Computed values

Nb5Te4 (space group I4/m, #87) by LAK => N(E) within ~0.4 eV of E_F 0.562 states/eV per atom
FePTa4 (space group P4/mcc, #124) by r²SCAN+SOC => N(E) within ~0.4 eV of E_F 0.726 states/eV per atom
Cl6Cs2FeLi, (110)-oriented film, about 14 Å thick, with Br for the outermost Cl by DFT (PBEsol) => maximum atom-resolved spin moment 3.832 μ_B
Ag5Cu3 (space group P4/mmm, #123), silver-site gold (Au_Ag) (site 2 of 3), 1 in 20 by DFT (PBEsol) => substitution energy -0.29 eV
CuBiO3 (space group P21/c), (001) surface, 4.2 Å film by PBEsol+U (remark: doubtful: it includes the strain energy of another functional's geometry) => surface energy γ 0.50 J m⁻²
AgCuScY(110) slab (space group P4mm, #99), 7.2 Å film by DFT (r2SCAN) => average nearest-neighbor distance 2.791 angstrom, height difference between the highest and lowest nuclei in the film 5.061 angstrom, minimum atomic pair distance r_min 2.629 angstrom
AgCu3Au4Sn4 (space group C2/m), (010) surface, 19.6 Å film by r²SCAN+D3(BJ)-ATM (remark: doubtful: the k-mesh, or the interpolation on it, may be too coarse) => N(E) within ~0.2 eV of E_F 0.416 states/eV per atom
AsPt8Sc2 (space group P4/mmm, #123), neutral scandium vacancy (V_Sc), 33-atom cell by DFT (r2SCAN) => N(E) within ~0.4 eV of E_F 0.549 states/eV per atom
ordered W0.4Mo0.6(110) slab (space group I4/mmm, #139), 8.9 Å film by hybrid DFT (HSE06) (remark: doubtful: it includes the strain energy of another functional's geometry) => surface energy γ 3.51 J m⁻²
GeSb2Sc2Te7 (space group P-3m1, #164), tellurium-site selenium (Se_Te) (next to 3 Sc), 1 in 21 by r²SCAN+rVV10 => computed widest gap in the density of states around E_F 0.303 eV, computed energy of the lowest unoccupied state relative to the highest occupied state 0.303 eV
In2MgSSeTe2 (space group P1, #1) by PBE0-1/3 => incompressibility 28 GPa
Ca3Ga3GePd2(10-10) slab (space group P-62m, #189), 18.8 Å film by hybrid DFT (HSE06) => WF 2.79 eV
stannite copper zinc germanium sulfide (space group I-42m, #121), copper-site bismuth (Bi_Cu), 1 in 10 by hybrid DFT (HSE06) (remark: doubtful: it includes the strain energy of another functional's geometry) => substitution energy 4.51 eV
Cd3Hg2MgS6 (space group Cm, #8), mercury-site gold (Au_Hg) (site 1 of 2), 1 in 6 by DFT (r2SCAN) => total spin magnetic moment of the cell 1 μ_B, maximum atom-resolved spin moment 0.229 μ_B
CaRuO3 (calcium ruthenium trioxide) (space group R-3c, #167) by DFT (PBEsol) => incompressibility 166 GPa
AgS2 (space group Cc, #9), neutral silver-on-sulfur antisite (Ag_S) (site 4 of 4), 36-atom cell by hybrid DFT (HSE06) => computed widest gap in the density of states around E_F 1.423 eV, computed energy of the lowest unoccupied state relative to the highest occupied state 0.000 eV